Calculated properties

formula; space group; functional; modulus of rigidity (G) [GPa]; elastic modulus [GPa]
BaMg₃Hg₂; #12; r²SCAN; 15; 40
Re3Co; P63/mmc; r²SCAN; 178; 457
ZrTe₄; #11; r²SCAN; 12; 29
Y₄S₅; #87; DFT-LDA; 51; 126
NaCoAs; P4/nmm; r²SCAN+rVV10; 32; 79
TbCu₂Al₃; #191; r²SCAN; 79; 190
Ba₂NiSi₃; #189; r²SCAN; 32; 80
Sc₃Ni₂Ga₉; #71; r²SCAN; 60; 149